Mg5SSe4 [#44] / HSE / formation energy per atom -1.44 eV per atom
ilmenite CdO3Sn [#148], substitutional F on the O site, 1 in 24 / BLYP / calculated largest spacing between adjacent energy levels near the Fermi level 0.979 eV / calculated HOMO-LUMO gap 0.000 eV [measured: undoped CdO3Sn (ilmenite, R-3): band gap 3.07 eV]
MgCu2SnSe4 [Pmn21], Cd substituting for Cu, 1 in 8 / r²SCAN+SOC (remark: doubtful: it includes the strain energy of another functional's geometry) / ΔE_sub 0.00 eV
La5NS4 [I4/mmm] / GGA-PBEsol / atomic volume 23.3 Å³/atom
AgMgSn [#139], (110) face, 6.8 Å film / N12 / density of states within about 0.2 eV of the Fermi energy 0.522 states/eV per atom
Cu3SiY2 [#25], substitutional Al on the Si site, 1 in 4 / r²SCAN / ΔE_sub 0.59 eV
PdSnU [#194] / r²SCAN / density of states within about 0.2 eV of the Fermi energy 0.684 states/eV per atom / spin polarization P close to the Fermi level 40.39 % / largest atomic spin magnetic moment 2.500 μ_B [measured: PdSnU (GaGeLi type, P63mc): ordered moment 2 μB (for U, approximate value)]
As4S3Sc8 [#12], neutral Sc monovacancy (next to 2 As and 3 S), 30-atom cell / r²SCAN / mean radial displacement of the defect's first coordination shell (positive outward) 0.022 angstrom / maximum host-atom displacement 0.068 angstrom
NiRu4Zr5 [#123] / MACE-MPA-0 (machine-learned potential) / formation energy per atom -0.58 eV per atom
La2ZrRh4Sb3 [P-4m2] / r²SCAN+SOC / density of states within about 0.4 eV of the Fermi energy 0.692 states/eV per atom
CoTe [P4/nmm], Ga substituting for Co, 1 in 16 / PET-OMat-S (machine-learned potential) (remark: doubtful: it includes the strain energy of another functional's geometry) / ΔE_sub 0.56 eV
CoNa2O4Sr [#82], (100) face, 11.4 Å film / r²SCAN / ionization energy 5.11 eV
Ca2HgSn [#225], (110) face, 8.0 Å film / SevenNet-l3i5+D3(BJ) (machine-learned potential) / surface energy per unit area 0.65 J/m²
Cl6CsHgIn [#149], (11-20) face, 6.8 Å film / r²SCAN+D3(BJ)+SOC (remark: doubtful: it includes the strain energy of another functional's geometry) / surface energy per unit area 0.15 J/m²
In3S4 [#2] / r²SCAN+D3(BJ) / density of states within about 0.4 eV of the Fermi energy 0.184 states/eV per atom
TiCo8 [I4/mmm] / r²SCAN (remark: doubtful) / atomic volume 11.3 Å³/atom
Ge2Ir2U [#129], (100) face, 4.1 Å film / GGA-PBEsol (remark: not the ground state) / mean nearest-neighbour distance 2.531 angstrom / film thickness measured between the outermost atomic centers 3.100 angstrom / smallest interatomic separation 2.487 angstrom
BNi3 [#63], substitutional Zn on the Ni site (14-fold site), 1 in 18 / r²SCAN / ΔE_sub 0.07 eV
IrF3 [R-3c], (10-10) surface, 4.3 Å film / HSE (remark: doubtful: it includes the strain energy of another functional's geometry) / surface energy per unit area 1.26 J/m²
GeNbRu [#187], (11-20) face, 6.4 Å film / PET-MAD-S 1.6 (machine-learned potential) / surface energy per unit area 2.40 J/m²
EuIr2Si2 [I4/mmm], (100) surface, 8.1 Å film / r²SCAN (remark: doubtful: it includes the strain energy of another functional's geometry) / surface energy per unit area 1.95 J/m²
Pt4S3Se5, sheet / rev-vdW-DF2 (remark: doubtful) / ionization energy 5.71 eV
AlAs8Ga6Ti [#1], middle pair / GGA-PBEsol (remark: doubtful: the moment doesn't fit the electron count, so bands are partly filled on this k-mesh) / total spin moment per cell 1.688 μ_B / largest atomic spin magnetic moment 0.680 μ_B
Ni4Au2Si7, (001) film, about 8 Å thick / TM / calculated E_gap 0.00 eV
Cd7HgS7Se [Cm], neutral Cd interstitial, 32-atom cell, from the pure elements / r²SCAN+D3(BJ)-ATM / energy of formation 0.87 eV
Al3SiSr [#107], neutral Al monovacancy (4-fold site), 45-atom cell / GGA-PBEsol / density of states within about 0.4 eV of the Fermi energy 0.370 states/eV per atom
CuO8P2Sr2 [#12] / HISS (remark: not the ground state) / calculated E_gap 4.76 eV
CoMg4 [#15] / r²SCAN / density of states within about 0.2 eV of the Fermi energy 0.432 states/eV per atom / spin polarization P close to the Fermi level -17.08 % / largest atomic spin magnetic moment 1.450 μ_B
MnIrSi2 [C2/m] / PBEsol+DMFT / calculated E_gap 0.00 eV
Cd4S4TeZn [#44], neutral native Cd interstitial, 30-atom cell, from the pure elements / BEEF-vdW (remark: doubtful: it includes the strain energy of another functional's geometry) / energy of formation 2.67 eV
AgIr2Mg3 [#123], (110) face, 6.7 Å film / r²SCAN / surface energy per unit area 1.66 J/m²
BF6InSr [#1], 2D sheet, 1 layer / rVV10 (remark: doubtful) / orientationally averaged effective hole mass (harmonic average) 1.793 mₑ